Calculated properties

hexagonal Mo1 Sb2 Zr6 (P-62m, hexagonal); r2SCAN meta-GGA; states at the Fermi level 0.62 per eV per atom
double perovskite Cs2NaYBr6; r2SCAN+rVV10; mean electron effective mass 1.70 electron masses
monoclinic Ca2 Ge2 Zn1 (C2/m, monoclinic); r2SCAN meta-GGA; resistivity times mean free path along worst axis 175 ×10⁻¹⁶ Ω m²
monoclinic Cu2 F5 Na2 (C2/m, monoclinic); r2SCAN meta-GGA; net magnetic moment 0.00 μB per atom